First-principles data

According to HISS, an O vacancy with added H near the interface of amorphous SiO2 on amorphous InGaZnO4 (model 2) (0.4 Å into the amorphous SiO2 from interface 1) (remark: one site in one model; includes a wider rearrangement of the stack; the passivant doesn't stay bonded at the defect; an unsure charge correction; its depth differs with its charge; not checked against measurements) has a passivation reaction energy referenced to H<sub>2</sub> molecules, with the Fermi level at mid-gap of amorphous InGaZnO<sub>4</sub> (negative = exothermic) of -2.69 eV. At the DFT-r2SCAN level, complex of one oxygen vacancy and 2 hydrogen atoms near the a-HfO<sub>2</sub>/a-InGaZn<sub>4</sub>O<sub>7</sub> interface (0.9 Å into the amorphous InGaZn4O7 from interface 2) (remark: one site in one model; includes a wider rearrangement of the stack; not checked against measurements) shows a passivation reaction energy referenced to H<sub>2</sub> molecules, with the Fermi level at mid-gap of amorphous InGaZn<sub>4</sub>O<sub>7</sub> (negative = exothermic) of -3.23 eV.